Computed values

slab model of the antipolar orthorhombic Pbca Hf0.5Zr0.5O2 (211) surface (free-standing, 5 cation layers), indices defined for lattice constants 10.0, 5.2, 5.1 Å, hafnium and zirconium occupying alternate planes, double-sided adsorption with 3 HF per side in a 90 Å² cell / r²SCAN+rVV10 (remark: not checked against measurements) / surface stress f along the 7.29 Å cell axis (f > 0 for tension) 2.57 N/m / surface stress component perpendicular to the 7.29 Å axis (positive in tension) 2.55 N/m / shear surface stress along the 7.29 Å cell edge (absolute value) 0.10 N/m